Simulation summary

r2SCAN run on ZnMg4Ba (space group Pmma, No. 51), (101) face, outermost layer a half-occupied layer of Mg, subsurface Ba finished: directionally averaged tensile surface stress = 0.7 N/m
r2SCAN run on AgMg3Sr4 (space group P4/mmm, No. 123), (001) face, outermost layer a half-occupied layer of Ag, subsurface Sr finished: directionally averaged tensile surface stress = -1.2 N/m
r2SCAN run on In7Ga3 (space group P-1), (1-20) surface, ending in In7Ga3 over In7Ga3 finished: directionally averaged tensile surface stress = 0.6 N/m
r2SCAN run on Sn2CuBa (space group Cmcm, No. 63), (001) face, outermost layer Sn2CuBa, subsurface Sn2CuBa finished: directionally averaged tensile surface stress = 1.5 N/m